Calculated properties

Task: estimate the r²SCAN+rVV10 result for YbSiBr₆ in P1̄ (remark: the magnetic order is undecided).
Answer: largest atomic moment 0.44 μB, magnetisation 0.02 T, size of the spin polarisation at Fermi level 100 % and lead of parallel spins over the best other order 0.0 meV per magnetic atom

Q: What does r²SCAN give for Cr₈B in Pmmm?
A: The net moment is 0.06 μB per atom.

Q: What does r²SCAN give for Co₃Ni₃C in P3̄m1?
A: The volume is 10.6 Å³ per atom.

Q: What does r²SCAN give for ScNiP in P6̄m2?
A: The density is 5.04 g/cm³, the cohesive energy is 5.27 eV/atom and the states at Fermi level is 0.459 per eV per atom.

Task: estimate the r²SCAN result for HfMo2Mn in P1.
Answer: volume 17.2 Å³ per atom

Q: What does r²SCAN give for Ce2YPaO8 in I-4m2?
A: The calculated band gap is 2.33 eV.

Task: estimate the GGA-PBEsol result for YFe₂Ge₂(105) in I4/mmm.
Answer: work function 3.84 eV

Task: estimate the r²SCAN result for Al5N4 in P3m1.
Answer: energy of formation -1.42 eV per atom

Task: estimate the r²SCAN result for Mn₉Ga₅Al₂ in P4/mmm.
Answer: density 6.65 g/cm³, energy above competing phases 9 meV/atom, cohesive energy 3.39 eV/atom and states at Fermi level 0.49 per eV per atom

Q: What does r²SCAN give for V9Ni2Si in P-3c1?
A: The shear modulus is 108 GPa and the Young's modulus is 276 GPa.

Task: estimate the r²SCAN result for L10 MnGa(201).
Answer: work function 4.33 eV

In experiments on BiSb (R-3m), the density is 8.392 g/cm³ (284.15 K, specific gravity of Bi-Sb alloy).
Q: What does r²SCAN+D4 give for BiSb in R-3m?
A: The density is 7.92 g/cm³, the energy above competing phases is 40 meV/atom and the states at Fermi level is 0.15 per eV per atom.

Task: estimate the r²SCAN+rVV10 result for AuIn₂Bi in P3̄m1.
Answer: volume 26.0 Å³ per atom

Q: What does r²SCAN+rVV10 give for Rh₂MnSi(110) in Fm3̄m?
A: The work function is 4.79 eV.

Task: estimate the GGA-PBEsol result for In₂B in P1̄.
Answer: energy of formation 0.09 eV per atom

Q: What does r²SCAN give for MgInSiN₃ in C222₁?
A: The calculated least direct gap is 2.44 eV.

Task: estimate the r²SCAN result for Ca₂Fe₃RuGe₄ in P1.
Answer: calculated band gap 0.00 eV

Q: What does r²SCAN+rVV10 give for Cu₃SF in P1?
A: The largest atomic moment is 0.74 μB, the magnetisation is 0.00 T, the size of the spin polarisation at Fermi level is 0.00 % and the lead of parallel spins over the best other order is -11 meV per magnetic atom.

Q: What does r²SCAN give for Nb₃Mn₅Al₂ in I4/m?
A: The volume is 15.2 Å³ per atom.

Q: What does r²SCAN+rVV10 give for Cu₃Mn₄VTe₈ in P4̄2m?
A: The calculated band gap is 0.07 eV.

Task: estimate the r²SCAN result for Zr3O in P63/mcm.
Answer: shear modulus 36 GPa and Young's modulus 99 GPa

Q: What does r²SCAN give for Ga₂V₄S₇ in C2/m?
A: The net moment is 0.00 μB per atom.

Task: estimate the r²SCAN+rVV10 result for HfSiF₈ in P4̄2₁m.
Answer: volume 19.8 Å³ per atom

Q: What does r²SCAN give for BaMg₃Cd₂Bi₄ in P3̄m1?
A: The density is 6.77 g/cm³, the energy above competing phases is 14 meV/atom and the cohesive energy is 2.28 eV/atom.